We ran r2SCAN meta-GGA on the Al_{Si}-Oᵢ complex in silicon (charge -1, C1 but nearly Cs symmetry, atom: the defect's O, with 1 Si and 1 Al as neighbours) and found that its bond angle θ(Si-O-Al) is 155 deg.